Computed values

formula  case  theory  remark  coverage-induced shift of the transition-state energy from its clean-surface value, both relative to the gas phase [eV]
surface step TiCl₄* + H* → TiCl₃* + HCl* on the Si-terminated (111) surface of C54 TiSi₂ with 17.6 pre-adsorbed H per nm²  1.36 nm² cell  r2SCAN+rVV10//rev-vdW-DF2  the same calculation in rev-vdW-DF2 missed its lab check on clean surfaces' barriers; the layer has a lower arrangement that the search missed; the barrier may be too high, as the path starts above the reactants' lowest state; the surface itself rearranges; the layer rearranges into a higher form than its reference, and a lower one may exist; the search may have missed a lower arrangement of the layer; may include a further rebuilding of the surface; it binds differently on the clean surface  1.14
Si₃H₈_ad → SiH₃SiH₂_ad + SiH₃_ad on I-precovered NbSi₂(10-12) (Si-term., 5.2 I_ad/nm²)  1.53 nm² cell  optB88-vdW//rev-vdW-DF2  the same calculation in rev-vdW-DF2 missed its lab check on clean surfaces' barriers; DFT didn't follow the whole path; it binds differently on the clean surface; the clean surface's value is doubtful  1.48
bond scission in SiH₃CH₃* giving CH₃* and SiH₃* on the Si-terminated (10-12) facet of TaSi₂ bearing 11.8 Si adatoms per nm²  1.53 nm² cell  r2SCAN+rVV10//rev-vdW-DF2  the same calculation in rev-vdW-DF2 missed its lab check on clean surfaces' barriers; the clean surface's value is doubtful  0.86
surface reaction N₂H₄* → NH₂NH* + H* on the (110) face of molybdenum with 1.1 preadsorbed C6H5CH3 per nm²  1.75 nm² cell  r2SCAN+rVV10//rev-vdW-DF2  the same calculation in rev-vdW-DF2 missed its lab check on clean surfaces' barriers; the clean surface's cell may differ in width  0.15
reaction AlH3(N(CH3)3)* → AlH2(N(CH3)3)* + H* on Al-terminated θ-CuAl2(001) precovered with 0.5 iPr-amd per nm²  1.83 nm² cell, iPr-amd: N,N'-diisopropylacetamidinate  RPBE//rev-vdW-DF2  the clean surface's cell may differ in width  0.10
the reaction Ru(Me-amd)2(CO)2* + H* → Ru(Me-amd)(CO)2* + HMe-amd* on Ru(0001) precovered with 10.1 H per nm²  1.59 nm² cell, HMe-amd: N,N'-dimethylacetamidine, Me-amd: N,N'-dimethylacetamidinate  rev-vdW-DF2  this method missed its lab check on clean surfaces' barriers; the search may have missed a lower arrangement of the layer; the clean surface's value is doubtful; the barrier may be too low, as DFT didn't follow the whole path; the clean surface was searched harder than the layer; the clean surface's cell may differ in width  0.70
H loss from adsorbed CH₃CH(CH₃)OH to give CH₃CH(CH₂)OH* and H* on Rh(111) after preadsorption of 1.9 C5H5 per nm²  1.57 nm² cell  optB88-vdW//rev-vdW-DF2  the same calculation in rev-vdW-DF2 missed its lab check on clean surfaces' barriers; the clean surface's cell may differ in width  0.13
Si₃H₈* dissociation into SiH₃SiHSiH₃* and H* on the Si-terminated (112) surface of tetragonal WSi₂ with 12.9 preadsorbed O atoms per nm²  1.24 nm² cell  RPBE//rev-vdW-DF2  the surface itself rearranges; may include a further rebuilding of the surface; it binds differently on the clean surface  1.16
the reaction Ru(chd)(CO)3* → Ru(cyclo[CH2CHCHCHCHCH])(CO)3* + H* on Al-terminated RuAl(100) precovered with 6.2 CH3 per nm²  1.61 nm² cell, chd: 1,3-cyclohexadiene  rev-vdW-DF2  this method missed its lab check on clean surfaces' barriers; the barrier may be too high, as the path starts above the reactants' lowest state; it binds differently on the clean surface  2.18
the reaction (CH3)2NNH2* → CH3N(CH2)NH2* + H* on Ir(111) precovered with 1.9 (Cp) per nm²  1.61 nm² cell  optB88-vdW//rev-vdW-DF2  the same calculation in rev-vdW-DF2 missed its lab check on clean surfaces' barriers; the layer has a lower arrangement that the search missed; the clean surface's cell may differ in width  0.50
TiCl₄* → TiCl₃* + Cl* step on Al-terminated Al₃Ti(110) at a CH₃ precoverage of 7.1 nm⁻²  1.4 nm² cell  rev-vdW-DF2  this method missed its lab check on clean surfaces' barriers; the layer has a lower arrangement that the search missed; the surface itself rearranges; the layer rearranges into a higher form than its reference, and a lower one may exist; the search may have missed a lower arrangement of the layer; the layer is metastable; getting through the layer probably has a higher barrier; only an estimate, as no saddle converged; it binds differently on the clean surface  1.66
the reaction AlH(CH3)2* → AlH(CH3)* + CH3* on Al/Ni-terminated NiAl(110) precovered with 2.4 (Cp) per nm²  1.64 nm² cell  rev-vdW-DF2  this method missed its lab check on clean surfaces' barriers; the search may have missed a lower arrangement of the layer; the clean surface's cell may differ in width  0.29